DFT results

Q: What does PBEsol give for VW₃ in Cmmm?
A: The formation energy is -0.06 eV/atom.

Task: estimate the SevenNet-0 (machine-learned potential) result for LiCoSc₂ in Fm3̄m (at the lattice parameters of LiRhSc₂).
Answer: lowest zone-center optical phonon frequency (negative if imaginary) 57.38 cm-1